TaNbO5 (space group P-1, No. 2) | WC | hole effective mass m_h* harmonically averaged over directions: 3.972 m_0
Ga2TeSe (space group P63mc), sheet, 1 layer | PBE+D3(BJ) | hole effective mass m_h* harmonically averaged over directions: 0.192 m_0
Cd2SnS3 (space group P2_1/m, No. 11) | DFT (r2SCAN) (remark: doubtful: the gap is so narrow that the bands may be inverted) | hole effective mass m_h* harmonically averaged over directions: 0.589 m_0
Bi2Sb2S3Te3 (space group C2/m, No. 12), 2D sheet, 2 ML | PBE+D3(BJ) | hole effective mass m_h* harmonically averaged over directions: 0.478 m_0
Al3In3Ga2P2As6 (space group Pm, No. 6) | DFT (r2SCAN) | hole effective mass m_h* harmonically averaged over directions: 0.204 m_0
ordered GeS0.25Se0.75 (space group Pm, No. 6) | DFT (LDA) | hole effective mass m_h* harmonically averaged over directions: 0.611 m_0
GeSb2Se4 (space group R3m) | DFT (LDA) (remark: doubtful: the gap is so narrow that the bands may be inverted) | hole effective mass m_h* harmonically averaged over directions: 0.116 m_0
La3ScO6 (space group R3, No. 146) | DFT (PBE) (remark: doubtful) | hole effective mass m_h* harmonically averaged over directions: 2.338 m_0
ordered As2Se0.5S2.5, 2D sheet | DFT (PBEsol) | hole effective mass m_h* harmonically averaged over directions: 0.520 m_0 | E_mix (reference: As2Se3 and As2S3 sheets of the same type): -5.565 meV per atom
LaSiGeTaO8 (space group I-4m2) | DFT (PBEsol) | hole effective mass m_h* harmonically averaged over directions: 1.196 m_0 | Hill-averaged shear modulus G_H: 74.07 GPa | Hill Young's modulus E_H: 197.0 GPa | elastic stiffness coefficient c11: 354.9 GPa | elastic stiffness coefficient c12: 59.88 GPa | elastic stiffness coefficient c13: 133.0 GPa
MgCdZn2Si2O8 (space group C2/m, No. 12) | DFT (r2SCAN) | hole effective mass m_h* harmonically averaged over directions: 1.123 m_0 | formation energy referenced to the Imma phases of MgZnSiO4 and CdZnSiO4: 20.23 meV per atom
BiSbSeTe2 (space group P2/m, No. 10), 2D sheet, 2 ML | r2SCAN+D3(BJ) | hole effective mass m_h* harmonically averaged over directions: 0.431 m_0
Na3AgO (space group Pm-3m, No. 221) | DFT (PBEsol) (remark: doubtful: the gap is so narrow that the bands may be inverted) | hole effective mass m_h* harmonically averaged over directions: 0.297 m_0
MgHgSe2 (space group P-4m2) | GLLB-SC | hole effective mass m_h* harmonically averaged over directions: 0.303 m_0
Ge2BiSb3Te8 (space group Pm, No. 6) | rev-vdW-DF2 (remark: doubtful: the gap is so narrow that the bands may be inverted) | hole effective mass m_h* harmonically averaged over directions: 0.147 m_0
Zn4Se2TeS (space group I-42m, No. 121) | GLLB-SC | hole effective mass m_h* harmonically averaged over directions: 0.344 m_0